Simulation summary

formula & system & functional & remark & isotropic component of the aluminum-27 hyperfine interaction [MHz] & ²⁷Al dipolar hyperfine coupling b (A$_∥$ = a$_{iso}$ + 2b) [MHz] \\
\hline
w-aluminium nitride & germanium on the aluminum site neighboring zinc on the aluminum site (Ge$_\text{Al}$–Zn$_\text{Al}$), charge -1, spin 1/2, about C1 symmetry, nucleus: Al with 4 N at 1.89 to 1.90 Å, 5.21 Å from the atom with the most spin & HSE & this charge is never the stable one; the isotropic part lacks core polarization & 13.3 & 0.48 \\